Simulation summary

WK3OS3Cl (Pca21) / r2SCAN+rVV10 / theoretical bandgap energy: 2.78 eV